Simulation summary

According to r2SCAN+rVV10, H2SeO4 (P212121, #19) has a 1D u_rms(H) at 0 K of 0.134 Å, a 1D u_rms(Se) at 0 K of 0.043 Å and a 1D u_rms(O) at 0 K of 0.070 Å. According to r²SCAN, the 193Ir Mössbauer resonance in CaLaIrCu (Amm2, #38) has a QS(Ir) of -4.98 mm/s, a principal EFG component Vzz at the Ir site of -32.3 ×10²¹ V/m² and an asymmetry parameter η of the Ir EFG tensor of 0.03. At the r²SCAN level, the 193Ir Mössbauer resonance in Sc2IrIn (P4/mmm, #123) shows a QS(Ir) of 1.24 mm/s, a principal EFG component Vzz at the Ir site of 8.05 ×10²¹ V/m² and an asymmetry parameter η of the Ir EFG tensor of 0.00. According to r2SCAN+rVV10, NaAuBr4·2H2O (Pnma) has a magnitude of e²qQ/h at the Au site of 27.4 MHz and a highest-frequency Au NQR line of 14.0 MHz. At the r²SCAN level, La5Zn2Bi (I4/mcm, #140) shows an asymmetry parameter η of the Zn EFG tensor of 0.60. At the r2SCAN + SOC level, TaMnRu2 (P4/mmm, #123) shows an orbital magnetic moment of manganese with spins along c of 0.024 Bohr magnetons and a manganese orbital moment m_orb for S ∥ a of 0.027 Bohr magnetons. According to r²SCAN, Gd2W3O12 (gadolinium tungstate) (Pbcn, #60) has a 1D u_rms(Gd) at 0 K of 0.035 Å, a 1D u_rms(W) at 0 K of 0.036 Å and a 1D u_rms(O) at 0 K of 0.076 Å. According to r2SCAN + SOC, Y3ScS6 (P21/m) has a Seebeck coefficient α at 600 K without doping of 55 uV/K and a Seebeck coefficient α at 900 K without doping of -14 uV/K.